{"compound": "Rb2Hg7", "space_group": "P-3m1", "system": "crystal structure from r2SCAN", "method": "r²SCAN", "product ρλ of resistivity and mean free path (constant mean free path, along a) [×10⁻¹⁶ Ω m²]": 28.9, "product ρλ of resistivity and mean free path (constant mean free path, along c) [×10⁻¹⁶ Ω m²]": 27.5, "product ρλ of resistivity and mean free path (constant mean free path, from the conductivity's mean over directions) [×10⁻¹⁶ Ω m²]": 28.4}